MACE-MPA-0 (machine-learned potential) gives RuWMoO8 (space group Cm) (+0.75% biaxial strain in the (100) plane) an atomic volume of 14.1 Å3/atom.

PET-OMat-S (machine-learned potential) gives NiPt4RuSi4 (space group Amm2, orthorhombic) a B_0 of 190 GPa.